DFT results

AlH(N(CH3)2)2 adsorbed on Al-terminated D023-ZrAl3(110) by rev-vdW-DF2 → d_Al–H of the adsorbed species 1.77 Å